DFT results

Calculations on an O atom (bonded to 2 Ga and 1 Zn; 3.68 Å from the defect) at interstitial H (charge +1; as a hydroxyl; nearest metals Ga at 2.3 Å, Zn at 2.4 Å, Zn at 2.8 Å, Ga at 3.0 Å and Ga at 3.3 Å) in Ga-Zn-O in the amorphous phase (Ga:Zn at. ratio 5:1) with DFT-r2SCAN (remark: such values missed their lab check; a learned potential made the glass) yield a ¹⁷O QCC (C_Q) of 4.61 MHz and a η (EFG) of 0.76. With DFT (LDA), we obtain for Ca/Sn co-doped zinc-blende GaN (16.7% Ca and 16.7% Sn, as fractions of cation sites) (no applied stress, one SQS realization with cell contents Ga32Ca8Sn8N48) (remark: not checked against measurements) a lattice constant a of 4.645 Å. With r2SCAN ΔSCF, we obtain for an O atom (of a hydroxyl; neighbours Ga at 2.10 Å (which has 6 O), In at 2.13 Å (6 O), In at 2.33 Å (5 O); H at 0.980 Å; 0.98 Å from the defect) at interstitial H (charge +1; as a hydroxyl; nearest metals Ga at 2.3 Å, In at 2.4 Å, Ga at 2.5 Å, In at 2.7 Å and Ga at 2.8 Å) in In-Ga-O in the amorphous phase (In:Ga at. ratio 1:5) (remark: a learned potential made the glass; without the cell's charged background, about 0.2 eV higher per unit of positive charge) an O 1s core-level binding energy shift relative to the O average in the defect-free film of 1.25 eV. With RPBE//r2SCAN+rVV10, we obtain for a reconstruction of the F-bearing fluorinated (-111) facet of m-HfO2, after HF adsorption (4.6 molecules nm⁻²) (1.31 nm² surface cell) (remark: a rebuilt layer, which a real surface needn't reach) a vacuum potential energy step change from the unmodified surface, relative to the deep-slab potential of -1.05 eV. With DFT-r2SCAN, we obtain for a free-standing 0.63 nm diameter [111] nanowire of Nb3Al (space group Pm-3n) (16 atoms per repeat, as Al4Nb12) (remark: partly reconstructed from the ideal cut; magnetic here, unlike the bulk, perhaps spuriously; functionals differ widely on its moments; its moments gain little, and may vanish with more k-points) a Fermi-level density of states D(E_F) after broadening (E_F lying in the energy gap) of 0.281 states/(eV atom). With DFT-r2SCAN, we obtain for an O atom (bonded to 1 In, 1 Ga and 1 Zn at 1.86 to 2.19 Å) in a-In–Ga–Zn–O with cation ratio In:Ga:Zn = 3:1:1 (defect-free quenched configuration #8) (remark: such values missed their lab check; a learned potential made the glass) a ¹⁷O QCC (C_Q) of 4.98 MHz and a η (EFG) of 0.41. Calculations on O diffusion along the Σ = 5 symmetrical [001] tilt boundary on the (310) plane in body-centred cubic Ta with DFT-PBEsol (remark: the same calculation in r2SCAN missed its lab check) yield a ΔE for moving the solute from its most stable bulk Ta site to the segregation site (negative = downhill) of -0.47 eV. Calculations on CH3CH2I* → CH3CHI* + H* on EtCp-precovered Mo(110) (2.3 EtCp/nm²) (surface cell area 1.75 nm²) with optB88-vdW//rev-vdW-DF2 (remark: the same calculation in rev-vdW-DF2 missed its lab check on clean surfaces' barriers; a reactant or product has no intact minimum; further bonds break past the saddle) yield an E_TS − E_IS, with the adsorbed reactant as initial state of 1.18 eV.